Calculated properties

Janus SnSSe in P3m1, (0001) biaxial strain, ε = +1% by PBE+D3(BJ) -> volume per atom 24 Å³ per atom